Crystal, Symmetry, System, Method, Remark, Result
(001)-oriented intermetallic La2NiAgZn surface, P21/m, film 13.8 angstroms in thickness, SG4, -, DOS near EF (about ±0.2 eV) 0.804 states/eV per atom
(010)-oriented intermetallic Au3GaSn surface, P21/m, film 8.4 angstroms in thickness, r2SCAN-L, -, DOS near EF (about ±0.2 eV) 0.362 states/eV per atom
(11-20)-oriented intermetallic LaRuCo2 surface, R3m, film 4.1 angstroms in thickness, HSE06, -, DOS near EF (about ±0.2 eV) 0.425 states/eV per atom; near-EF spin polarization -16.99 %; maximum atom-resolved spin moment 2.119 μ_B
neodymium rhodium silicide NdRhSi3, I4mm, -, PBEsol, -, DOS near EF (about ±0.2 eV) 1.092 states/eV per atom; near-EF spin polarization 72.18 %; maximum atom-resolved spin moment 3.167 μ_B
Mg2Ge, P-62m, "(10-10) surface, 18.5 Å film", rVV10, -, DOS near EF (about ±0.2 eV) 0.239 states/eV per atom
Nb5W2, I4/mmm, "(100) surface, 4.8 Å film", r2SCAN, -, DOS near EF (about ±0.2 eV) 0.774 states/eV per atom
TaNbWMo, -, "(110) film, about 9 Å thick, with Cu for the outermost Mo", r2SCAN, -, DOS near EF (about ±0.2 eV) 0.775 states/eV per atom
(100)-oriented intermetallic Rh3Pt surface, I4/mmm, film 7.6 angstroms in thickness, HSE06, -, DOS near EF (about ±0.2 eV) 1.231 states/eV per atom
(10-10)-oriented intermetallic Ba2Pt4InSn surface, P-3m1, film 12.0 angstroms in thickness, HSE12, -, DOS near EF (about ±0.2 eV) 0.413 states/eV per atom
platinum cobalt germanide PtCoGe, -, "slab cut parallel to the (010) plane, thickness ≈ 9 Å, indices referred to the ordered cell, Ir substituted for the outermost Co", optB88-vdW, -, DOS near EF (about ±0.2 eV) 0.704 states/eV per atom
(110)-oriented intermetallic Sc2HfCu surface, P4/mmm, film 6.7 angstroms in thickness, PBEsol, -, DOS near EF (about ±0.2 eV) 1.317 states/eV per atom
(11-20)-oriented NbTiCAs surface, P-6m2, film 6.5 angstroms in thickness, PBEsol, -, DOS near EF (about ±0.2 eV) 0.467 states/eV per atom
(10-10)-oriented intermetallic RuIr surface, P-3m1, film 9.4 angstroms in thickness, r2SCAN+rVV10, -, DOS near EF (about ±0.2 eV) 1.288 states/eV per atom
(110)-oriented intermetallic Ta5Nb3 surface, P4/mmm, film 4.6 angstroms in thickness, HSE06, doubtful, DOS near EF (about ±0.2 eV) 0.909 states/eV per atom
(110)-oriented HfTiCN surface, P4/mmm, film 4.4 angstroms in thickness, optB88-vdW, -, DOS near EF (about ±0.2 eV) 0.350 states/eV per atom
DyNiIn2, Cmcm, "(001) surface, 3.7 Å film", MS-PBEl, -, DOS near EF (about ±0.2 eV) 1.677 states/eV per atom; near-EF spin polarization -32.52 %; maximum atom-resolved spin moment 4.447 μ_B
(11-20)-oriented CuGePSe surface, R3m, film 17.3 angstroms in thickness, r2SCAN, -, DOS near EF (about ±0.2 eV) 0.137 states/eV per atom
magnesium scandium copper germanide Mg3Sc3CuGe2, P-62m, "(10-10) surface, film 6.0 angstroms in thickness", vdW-DF-C09, -, DOS near EF (about ±0.2 eV) 0.553 states/eV per atom
intermetallic VRu3, -, "slab cut parallel to the (111) plane, about 9 Å thick, with nickel in place of the outermost ruthenium", LDA, -, DOS near EF (about ±0.2 eV) 1.181 states/eV per atom
(100)-oriented intermetallic Ca2Ir2In surface, P4/mbm, film 13.7 angstroms in thickness, r2SCAN, -, DOS near EF (about ±0.2 eV) 0.443 states/eV per atom
(11-20)-oriented intermetallic SrAuAg surface, P-6m2, film 11.8 angstroms in thickness, r2SCAN, doubtful, DOS near EF (about ±0.2 eV) 0.265 states/eV per atom
gold tin antimonide Au3Sn2Sb, C2/c, "(110) surface, film 13.1 angstroms in thickness", MS-B86bl, doubtful, DOS near EF (about ±0.2 eV) 0.435 states/eV per atom
Hf6CoPd2, Amm2, "(010) surface, 6.9 Å film", HSEsol, -, DOS near EF (about ±0.2 eV) 0.814 states/eV per atom
yttrium gold silicide Y2AuSi2, P4/mbm, "(100) surface, film 10.2 angstroms in thickness", r2SCAN+rVV10, -, DOS near EF (about ±0.2 eV) 0.486 states/eV per atom
intermetallic Hf3RhCo2, P4/mmm, -, r2SCAN, -, DOS near EF (about ±0.2 eV) 0.548 states/eV per atom; near-EF spin polarization 45.07 %; maximum atom-resolved spin moment 1.511 μ_B
lanthanum scandium selenide LaScSe2, R-3m, "(11-20) surface, film 7.9 angstroms in thickness", HSE06, -, DOS near EF (about ±0.2 eV) 0.491 states/eV per atom
intermetallic NbW, -, "slab cut parallel to the (111) plane, about 7 Å thick, with tantalum in place of the outermost niobium", AM05, -, DOS near EF (about ±0.2 eV) 1.224 states/eV per atom
intermetallic IrRh2Zn, I4/mmm, -, optPBE-vdW, -, DOS near EF (about ±0.2 eV) 0.781 states/eV per atom; avg. Fermi velocity vF 3.356 10⁵ m/s
(11-20)-oriented intermetallic MgScPd4Sn2 surface, R-3m, film 11.4 angstroms in thickness, HSE06, -, DOS near EF (about ±0.2 eV) 0.363 states/eV per atom
Ca2Pt2Cd, Immm, "(010) surface, 11.6 Å film", HSE06, -, DOS near EF (about ±0.2 eV) 0.264 states/eV per atom
(11-20)-oriented intermetallic CaCu2Al surface, R3m, film 8.3 angstroms in thickness, PBEsol, -, DOS near EF (about ±0.2 eV) 0.679 states/eV per atom
TaMoB, -, "(001) film, about 8 Å thick (on the ordered crystal's own axes), with Ni for the outermost Mo", r2SCAN, -, DOS near EF (about ±0.2 eV) 0.799 states/eV per atom